- NpPaK₂N₄ [No. 10]: DFT-r2SCAN E_f -1.24 eV/atom
- Al₂HgLi₈ [No. 166]: DFT-r2SCAN E_f -0.18 eV/atom
- CsFeCl4 [Pnma]: r2SCAN+U+rVV10 E_f -1.54 eV/atom
- Zr4N3 [I4/mmm]: DFT-r2SCAN E_f -1.68 eV/atom